HSE06 on r2SCAN geometries run on amorphous InGaZnO4 cooled from the melt at 270 K/ps, In atom (neighbours O at 2.04, 2.11, 2.15, 2.16 and 2.21 Å; nearest metal In at 3.13 Å; 2.56 Å from the defect) at an O vacancy (charge +1; the missing O was bonded to 2 In and 1 Ga; nearest metals Ga at 2.0 Å, In at 2.3 Å, In at 2.6 Å, Zn at 2.8 Å and In at 3.1 Å) (remark: not checked against measurements; a learned potential made the glass; this method's Ga and In couplings were 30 to 70% too small in two measured radicals; the isotropic part lacks core polarization; this form is never the stable one in HSE06) finished: isotropic hyperfine constant A_iso of ¹¹⁵In = 141 MHz, smallest-magnitude principal value of the ¹¹⁵In hyperfine tensor = 135 MHz, intermediate-magnitude principal value of the ¹¹⁵In hyperfine tensor = 136 MHz, ¹¹⁵In hyperfine interaction along the principal axis of strongest coupling = 153 MHz